Crystal  Functional  Remark  Result
amorphous Ta69Hf15La5Te11 oxide  r²SCAN with HSE06's shift  a learned potential made the glass  calculated E$_g$ (Tauc) 4.39 eV; real part of the refractive index at 633 nm 2.082
amorphous H42B27N23C8 at 1.964 g/cm³  r2SCAN  a learned potential made the glass  dielectric constant κ (static) 5.44
amorphous Si38Y37B25 oxynitride with 30% N  r²SCAN+rVV10  a learned potential made the glass  volumetric mass density 3.677 g/cc; elastic modulus 99.2 GPa; average cation coordination number 4.70; average bond length d$_{avg}$ 1.989 Å; ΔE$_f$ -2.63 eV/atom
glassy (Al$_2$O$_3$)$_{0.69}$(Y$_2$O$_3$)$_{0.31}$  r²SCAN+rVV10  a learned potential made the glass  volumetric mass density 3.843 g/cc; elastic modulus 118 GPa; average cation coordination number 5.03; average bond length d$_{avg}$ 2.001 Å; ΔE$_f$ -3.42 eV/atom